First-principles data

compound; case; theory; remark; ΔEB(O 1s, initial state) with respect to the pristine-film O average [eV]; O 1s binding energy shift in the initial-state approximation, relative to the same atom without the defect [eV]
amorphous form of InGaZnO4; "O atom (bonded to 3 In and 1 Ga; 3.01 Å from the defect) at an O vacancy (charge 0; the missing O was bonded to 2 Ga and 1 Zn; nearest metals Ga at 2.3 Å, Zn at 2.7 Å, Ga at 3.1 Å, Ga at 3.2 Å and Zn at 3.5 Å)"; r2SCAN; "not checked against measurements; a learned potential made the glass; includes a lasting rearrangement of the glass; with the core hole its sign may differ"; 0.34; 0.42